{"formula": "Pb3TeSe8", "sg": "R-3m", "xc": "r2SCAN+rVV10", "atomic volume [Å3/atom]": 26.8}